Simulation summary

Ca3MgC (Pm-3m); r2SCAN; volume 27.6 Å³ per atom